According to r²SCAN, MnNiPtAl intermetallic (F4̄3m) has a Mn 3d orbital occupancy per atom of 5.6, a band center ε_3d − EF of occupied Mn states of -3.17 eV, a Ni 3d orbital occupancy per atom of 8.9, a band center ε_3d − EF of occupied Ni states of -2.19 eV, a Pt 5d orbital occupancy per atom of 9.1 and a band center ε_5d − EF of occupied Pt states of -4.47 eV.

According to r²SCAN, the niobium sulfide Nb₂₁S₈ (I4/m) has a Nb 4d orbital occupancy per atom of 4.3, a band center ε_4d − EF of occupied Nb states of -2.42 eV, a S 3p orbital occupancy per atom of 4.3 and a band center ε_3p − EF of occupied S states of -6.58 eV.